formula  space group  functional  shift of ³¹P [ppm]
Be2PH  P2_1/c, no. 14  an NMR calculation (GIPAW in r2SCAN-L, calibrated on measured shifts)  -379